Compound  Symmetry  Case  Theory  Remark  Result
In₂AsBi  P4̄m2  Sn-on-Bi substitution, site fraction 1/8  r²SCAN  -  unit-cell parameter a 4.525 Å; length of lattice vector c 6.460 Å; average bond length at the dopant site (4 nearest neighbors) 2.776 Å; ΔV_atom/V_atom -0.595 %
lanthanum silver silicide LaAg₂Si₂  I4/mmm  (100) surface, 6.4 Å thin film  r2SCAN+D3(BJ)+SOC  doubtful  near-Fermi-level density of states (DOS, window half-width ≈ 0.2 eV) 0.441 states/eV per atom